* BaGeIn(11-20) surface in P3m1, #156, film thickness 4.6 Å: PET-OMat-S (machine-learned potential) E_surf 0.49 J/m^2
* Fe4GaZn(110) surface in C2/m, #12, film thickness 3.5 Å: HISS (remark: doubtful: it includes the strain energy of another functional's geometry) E_surf 1.76 J/m^2
* CaHgO2(11-20) surface in R-3m, #166, film thickness 3.6 Å: MACE-MPA-0+D3(BJ) (machine-learned potential) E_surf 0.66 J/m^2
* AlCo3Si5(110) surface in C2/c, #15, film thickness 9.7 Å: HSE (remark: doubtful: it includes the strain energy of another functional's geometry) E_surf 2.29 J/m^2